Computed values

With BEEF-vdW, we obtain for Ag$_2$CoCu in P4/mmm a calculated band gap of 0.0 eV.

With MS0, we obtain for NNbTi$_3$ in Pm$\bar{3}$m (in the Hf$_3$NbN lattice) a calculated band gap of 0.0 eV.

With HSE06+D3(BJ), we obtain for S$_4$Se$_2$Sn$_2$W in P3m1 (in the WV$_2$S$_4$Se$_2$ lattice) (remark: doubtful) a calculated band gap of 0.3 eV.

Calculations on CrPd6Au2 in C2/m with PBEsol+SOC yield a calculated band gap of 0.0 eV.